Rb$_{2}$HgSnSe$_{4}$ [I-42m, #121] by r2SCAN => compression modulus 21 GPa
MgGa$_{2}$H$_{2}$F$_{6}$ [P-3m1, #164] by r2SCAN+rVV10 => V/N 14.0 Å^3/atom
Mg$_{2}$Si$_{2}$As$_{3}$P [C2, #5] by r2SCAN => shear elastic modulus 34 GPa, Young's modulus of elasticity 87 GPa
In3GaO6 [R-3] by r2SCAN => calculated density 6.93 g/cc, signed distance to the hull of all other phases (positive above) 19 meV atom⁻¹, E$_{coh}$ 4.57 eV/atom
KScTe$_{4}$ [P4/nbm, #125] by HSE06 => calculated minimum direct band gap 1.24 eV
chalcopyrite zinc tin phosphide [I-42d, #122] by strained cells' levels (r2SCAN, without spin-orbit coupling) => hole deformation potential 1.8 eV
Hf$_{5}$O$_{2}$N$_{5}$ [C2/m, #12], (2 0 -3) slab by r2SCAN => γ$_{surf}$ 1.71 J/m2
MgCu2SiTe3S [Cm] by time-dependent r2SCAN => energy of the dominant peak in the electron energy-loss spectrum from time-dependent DFT 16.2 eV
YMoO$_{3}$ [Pnma, #62] by Boltzmann equation in r2SCAN (remark: without scattering by spins) => r2SCAN Boltzmann-transport lattice thermal conductivity anisotropy (highest/lowest direction) at room temperature 1.24, lowest directional κ$_{L}$ at room temperature (r2SCAN, phonon BTE) 2.63 W/(m·K), orientation-averaged phonon thermal conductivity at room temperature from r²SCAN Boltzmann transport calculations 2.86 W/(m·K), average lattice thermal conductivity at room temperature for a grain size of 20 nm (r2SCAN) 1.98 W/(m·K)
Bi$_{2}$O$_{2}$(TeO$_{3}$) [Aem2, #39] by a photodiode's simulation (drift-diffusion, with HSE06's gap and AMSET on r2SCAN's bands) => photodiode f$_{3dB}$ 1.13 GHz, product of 3 dB bandwidth and QE 1.13 GHz, saturation photocurrent per unit area 310.8 A/cm², QE (λ = 193 nm) 100 %
AlSiCN [P3m1, #156] by strained cells' stresses (r2SCAN) => longitudinal elastic stiffness given to AMSET 427 GPa
Ag$_{2}$ZnSiTe$_{4}$ [I-4, #82], wavelength: 630, thickness: 500, diameter: 5, bias: 0, gap: HSE06, bands: semilocal, electron mobility: 700, hole mobility: 80 by a photodiode's simulation (drift-diffusion from r2SCAN+rVV10 and HSE06, with an input set by hand) (remark: with an input set by hand) => photodiode f$_{3dB}$ 45.42 GHz, QE (λ = 630 nm) 92 %, product of 3 dB bandwidth and QE 41.73 GHz, saturation photocurrent per unit area 9498.8 A/cm²